Computed values

1. MgRe2N4 (Cmm2, orthorhombic): DFT (r2SCAN) net magnetic moment 0.00 μB per atom
2. Hf16Ti6IrAsO48 (Cmmm): DFT (r2SCAN) net magnetic moment 0.00 μB per atom
3. Ba2Bi (I4/mmm, tetragonal): r2SCAN+rVV10 net magnetic moment 0.00 μB per atom
4. CrZr2O4(AsO4)2 (Pbcn, orthorhombic): DFT (r2SCAN) net magnetic moment 0.00 μB per atom
5. V13S25 (P-3, trigonal): DFT (r2SCAN) (remark: the magnetic order is undecided) net magnetic moment 0.39 μB per atom
6. tetragonal yttrium oxychloride: r2SCAN+rVV10 net magnetic moment 0.00 μB per atom
7. Na8HfO6 (R-3, rhombohedral): DFT (r2SCAN) net magnetic moment 0.00 μB per atom
8. Ru3RhSi4 (Im-3m): DFT (r2SCAN) net magnetic moment 0.00 μB per atom
9. YScZr4V6N6 (Pmm2): DFT (r2SCAN) net magnetic moment 0.00 μB per atom
10. BaSrCa5Bi2SiO6 (Cmcm, orthorhombic): DFT (r2SCAN) net magnetic moment 0.00 μB per atom
11. Mg2WO5 (Cmcm, orthorhombic): DFT (r2SCAN) net magnetic moment 0.00 μB per atom
12. PdCu5Sb3 (Pmmn, orthorhombic): DFT (r2SCAN) net magnetic moment 0.00 μB per atom
13. murdochite-type Mg6MnO8: r2SCAN+U net magnetic moment 0.00 μB per atom
14. magnesium ditelluride (MgTe2) (Pbca, orthorhombic): r2SCAN+rVV10 net magnetic moment 0.00 μB per atom
15. K6Bi2O (C2/c): r2SCAN+rVV10 net magnetic moment 0.00 μB per atom
16. In2SiF6 (Fm-3m, cubic): r2SCAN+rVV10 net magnetic moment 0.00 μB per atom